{"compound": "HfZr2O (hafnium zirconium oxide)", "space_group": "C2", "method": "r2SCAN", "lattice constant a [Å]": 5.597, "lattice parameter b [Å]": 9.771, "c lattice constant [Å]": 5.161, "theoretical density [g/cm³]": 8.871, "average nearest-neighbour interatomic distance [Å]": 2.250, "angle β between the conventional lattice vectors a and c [degrees]": 90.71}
{"compound": "Cr-Ni-Sn compound CrNi6Sn", "space_group": "P4/mmm", "method": "PBEsol", "lattice constant a [Å]": 3.590, "c lattice constant [Å]": 7.155, "theoretical density [g/cm³]": 9.416, "average nearest-neighbour interatomic distance [Å]": 2.470}